vdW-DF2 run on In4GaP5 in I-4m2, (100) surface, 6.1 Å film finished: electron affinity χ = 4.90 eV
HSEsol run on Mo4S8Se2Ti, point defect Fe_Mo (site 2 of 4) in a sheet, 1 in 8 (remark: doubtful: the run may have ended in a false, metastable or unconverged electronic or spin state) finished: electron affinity χ = 5.00 eV
WC run on BiInSe3(100) surface in Pnma, #62, 9.8 Å film finished: electron affinity χ = 5.20 eV
HISS run on InGaS2 in P21/m, (100) surface, 12.7 Å film finished: electron affinity χ = 3.89 eV